DFT results

LuAlSi (Cmcm) by r²SCAN + Boltzmann transport (remark: this method missed its lab check) => electrical resistivity due to phonon scattering at 373 K, current along a 13.6 μΩ-cm, ρ_ph along the b axis at 373 K 33.6 μΩ-cm, phonon-limited electrical resistivity along c at 373 K 17.5 μΩ-cm, direction-averaged phonon-limited resistivity at 373 K 18.7 μΩ-cm